First-principles data

PBEsol+D3(BJ) gives ordered Ba0.5Sr0.5O2 (space group C2/m) (at a pressure of 12 GPa) a calculated smallest direct gap of 2.269 eV.
MS0 predicts that Hf4VCN4 (space group I4mm) (remark: doubtful: the cell isn't fully relaxed) has an energy of formation of -1.47 eV per atom.
r2SCAN meta-GGA gives tantalum germanide (TaGe) (space group P63/mmc) a volume of 21.8 Å³ per atom.
r2SCAN meta-GGA predicts that the Ru-Pt compound RuPt3 (space group Pm-3m) has a density of 19.16 g/cm³, a mean distance to the nearest neighbour of 2.760 Å, a lattice constant a of 3.904 Å and a mean distance from the Pt site to its 12 nearest neighbours of 2.760 Å.
DFT (PBEsol) gives scandium titanium indium oxide (Sc2TiInO6) (space group R3) an energy of formation of -2.93 eV per atom.
DFT-LDA gives β-oxygen (space group R-3m) a volume of 14.0 Å³ per atom.
HSE06+D3 predicts that alpha-CO (space group P213) (at 2 GPa) has a volume of 17.0 Å³ per atom.
r2SCAN+rVV10 gives ordered W2.5Mo0.5Ni (space group P-4m2) an energy of formation of 0.15 eV per atom.
HLE17 predicts that Sn3HfS3Se5 (space group P3m1) (under biaxial strain of +2% in the (0001) plane) has a median energy of the optical transitions of 4.424 eV.
MGGAC predicts that Ba2UCoS6 (space group Fm-3m) has a largest spin moment on one atom of 1.208 μB.
r2SCAN meta-GGA gives lanthanum nickel oxide (La2NiO4) (space group I4/mmm) (under uniaxial strain of +4.5% in the [001] direction, other dimensions fixed) (remark: not the ground state) a density of states within about 0.2 eV of the Fermi level of 0.110 states/eV per atom, a spin polarisation near the Fermi level of -48.98 %, a largest spin moment on one atom of 1.661 μB and a uniaxial stress, positive in tension of 11.15 GPa. When unstrained La2NiO4 (phase not stated) is measured, the ordered moment is 1.68 μB (for Ni, neutron diffraction).
r2SCAN meta-GGA predicts that BaAg2Pd (space group Cmcm) has a volume of 24.9 Å³ per atom.